{"formula": "V2Ca3O8", "sg": "C2/m", "case": "iron on the calcium site (site 1 of 2), 1 in 12", "xc": "r²SCAN", "remark": "doubtful: the cell's symmetry or starting geometry may have kept it from a lower structure", "substitution energy [eV]": 5.47}
{"formula": "Sn4Ti6Zr", "sg": "C2/m", "case": "antimony on the tin site (12-fold site), 1 in 12", "xc": "vdW-DF2", "remark": "doubtful: it includes the strain energy of another functional's geometry", "substitution energy [eV]": -0.27}
{"formula": "CdPdCe", "sg": "P-62m", "xc": "PBEsol", "volume [Å³ per atom]": 21.7}
{"formula": "Sb2Te3", "sg": "P-3m1", "xc": "r²SCAN+D4", "computed band gap [eV]": 0.38, "expt.": "Sb2Te3 (R-3m): band gap 0.3 eV (300 K)"}
{"formula": "Y2GeAs", "case": "(010)-oriented film, about 11 Å thick (on the ordered crystal's own axes), with Lu for the outermost Y", "xc": "HSE06", "work function [eV]": 4.11}
{"formula": "LaBaNO", "sg": "R3m", "xc": "r²SCAN+rVV10", "hole mass (harmonic mean over directions) [m_e]": 1.107}
{"formula": "Au2U(10-10)", "sg": "P6/mmm", "case": "4.1 Å film", "xc": "PBEsol+SOC", "remark": "not the ground state; doubtful: differences from other cells or methods may come from unequal k-meshes, smearings or other settings", "net magnetic moment [μB per atom]": 1.15}
{"formula": "InRh3Mg2", "sg": "Cmmm", "case": "neutral magnesium on the rhodium site (next to 4 In and 4 Mg), 54-atom cell", "xc": "HISS", "density of states within about 0.4 eV of the Fermi level [states/eV per atom]": 0.266}
{"formula": "InRh2Nb2Sb", "sg": "I-42d", "xc": "rVV10", "remark": "doubtful: the gap is so narrow that the bands may be inverted", "hole mass (harmonic mean over directions) [m_e]": 0.231}
{"formula": "Mo2S2SeTe", "case": "arsenic on the sulfur site (site 2 of 2) in a sheet, 8.33% As", "xc": "PBEsol", "computed widest gap near the Fermi level [eV]": 1.414, "computed gap between filled and empty levels [eV]": 0.000}
{"formula": "Nb2CrFe3", "sg": "P63/mmc", "case": "(10-10) surface, 8.3 Å film", "xc": "r²SCAN", "remark": "doubtful", "work function [eV]": 4.22}
{"formula": "Sc3Ru2Ni", "sg": "P4/mmm", "xc": "PBEsol", "density of states within about 0.4 eV of the Fermi level [states/eV per atom]": 0.546}